Computed values

crystal; space group; functional; heat of formation [eV per atom]
Cu₂Th₂CaP₄; R3̄m, No. 166; r²SCAN; -1.21